{"compound": "ordered ZnSnAs₀.₅P₁.₅", "space_group": "C2", "system": "(401̄) surface", "method": "DFT-r2SCAN", "surface formation energy [J/m2]": 0.85}
{"compound": "CuAu-type In₀.₅Ga₀.₅As", "system": "(112) surface", "method": "r2SCAN+rVV10", "surface formation energy [J/m2]": 0.74}